Calculated properties

Calculations on a film of DyCl$_{3}$(021) on CaF$_{2}$(111) with r2SCAN+rVV10 with HSE06 band edges (remark: 4f levels left out) yield a hole barrier from the film into the substrate of 2.76 eV and an electron barrier from the substrate into the film of -1.95 eV. Calculations on a film of AgInSe$_{2}$(110) on AgInS$_{2}$(110), fit 2 with HSE (remark: not checked against measurements) yield a hole barrier from the film into the substrate of 0.49 eV and an electron barrier from the substrate into the film of -0.08 eV. With r2SCAN+rVV10 with dielectric-dependent hybrid r2SCAN band edges, we obtain for a film of ZnGeAs$_{2}$(110) on CdSiAs$_{2}$(110) (remark: not checked against measurements) a hole barrier from the film into the substrate of 0.33 eV and an electron barrier from the substrate into the film of -0.23 eV. With r2SCAN+rVV10 with dielectric-dependent hybrid r2SCAN band edges, we obtain for F-43m BAs(100) on F-43m BeS(100), fit 3 (remark: this method missed its lab check) a hole barrier from the film into the substrate of 3.30 eV and an electron barrier from the substrate into the film of 0.35 eV.